DFT results

Q: What does r²SCAN give for Cs1 Ru2 Sb2 (I4/mmm)?
A: The shear modulus G is 17 GPa and the elastic modulus is 44 GPa.

Q: What does r²SCAN give for Ca1 O3 Po1 (R3c)?
A: The formation energy per atom is -2.0 eV atom⁻¹.

Q: What does r²SCAN give for Pb1 Ra1 S2 (P21/c)?
A: The formation energy per atom is -1.5 eV atom⁻¹.

Q: What does G0W0@r2SCAN (with r2SCAN's spin-orbit coupling added) give for Bi1 Na1 Se2 (Fd-3m)?
A: The calculated min. direct gap (G0W0, incl. SOC) is 1.85 eV and the calculated energy difference between the lowest direct and fundamental quasiparticle gaps (G₀W₀ including spin–orbit coupling) is 0.23 eV.

Q: What does r²SCAN give for Ag2 Cd1 S4 Si1 (I-4)?
A: The formation energy per atom is -0.6 eV atom⁻¹.

Q: What does r2SCAN+rVV10 give for O23 Se3 U3 V2 (C2)?
A: The shear modulus G is 16 GPa and the elastic modulus is 39 GPa.

Task: estimate the r²SCAN result for N3 Tc1 Zr1 (Cmcm).
Answer: total magnetic moment per atom 0.0 Bohr magnetons per atom

Q: What does G0W0@r2SCAN (with r2SCAN's spin-orbit coupling added) give for Al7 As6 Li1 S2 (Pmc21)?
A: The calculated min. direct gap (G0W0, incl. SOC) is 3.01 eV and the calculated energy difference between the lowest direct and fundamental quasiparticle gaps (G₀W₀ including spin–orbit coupling) is 0.09 eV.

Task: estimate the r2SCAN+rVV10 result for K1 Mg1 Sn1 (P4/nmm) (NSP calculation).
Answer: formation energy per atom -0.3 eV atom⁻¹

Q: What does r2SCAN+rVV10 give for Mo2 Nb1 O8 (P21/m) (remark: the magnetic order is undecided)?
A: The total magnetic moment per atom is 0.0 Bohr magnetons per atom.

Q: What does r²SCAN give for FeNiB (Fmmm)?
A: The volume is 9 A^3/atom.

Task: estimate the r²SCAN result for the (10-16) face of Al1 Co2 Nb1 (P63/mmc).
Answer: electron work function 3.9 eV

Task: estimate the r²SCAN result for Ga7RhTi8O28 (P1).
Answer: calculated electronic band gap 1.6 eV

Q: What does r²SCAN give for As4 Cs1 Na1 P2 Si5 Sn1 (P21/m)?
A: The formation energy per atom is -0.3 eV atom⁻¹.

Task: estimate the optB86b-vdW result for Be1 Cu1 Te2 (P-4m2).
Answer: total magnetic moment per atom 0.0 Bohr magnetons per atom

Task: estimate the r2SCAN+rVV10 result for Bi2 S1 (P-3m1).
Answer: formation energy per atom -0.2 eV atom⁻¹

Q: What does r²SCAN give for the H interstitial (H_{i}) in B4 C1 Mo1 Ti2 (R3m) (remark: in a cell of 72 atoms)?
A: The binding energy of a single interstitial H atom is -1.09 eV and the excess volume of the cell with one added H atom over the pristine cell is 2.3 Å^3.

Q: What does r²SCAN give for La6 Mo1 Sb2 (P-62m)?
A: The calculated density is 6.73 g cm⁻³, the energy relative to the most stable decomposition products is 118 meV/atom, the E_coh is 4.42 eV atom⁻¹ and the density of states at the Fermi level is 0.79 per eV per atom.

Q: What does r²SCAN give for Co1 N3 Na1 Sr2 (P21/m)?
A: The calculated electronic band gap is 0.3 eV.

Task: estimate the r²SCAN result for Al9 Ba1 Cs1 Mg7 N16 Sr2 (P1).
Answer: r2SCAN high-frequency relative permittivity 4.86

Q: What does r²SCAN give for Hg1 O2 Sr1 (R-3m)?
A: The calculated density is 6.57 g cm⁻³ and the E_coh is 3.84 eV atom⁻¹.

Q: What does r2SCAN+rVV10 give for Cd1 O3 Ra2 (Immm)?
A: The calculated density is 8.46 g cm⁻³, the energy relative to the most stable decomposition products is 53 meV/atom and the E_coh is 4.33 eV atom⁻¹.

Q: What does r2SCANh give for B11 Nb11 O48 Ti2 (C2)?
A: The calculated fundamental gap including spin–orbit effects is 3.97 eV, the calculated density is 5.16 g cm⁻³ and the energy relative to the most stable decomposition products is 50 meV/atom.

Q: What does r²SCAN give for N2 O1 Sr1 Th2 (I4/mmm)?
A: The shear modulus G is 80 GPa and the elastic modulus is 203 GPa.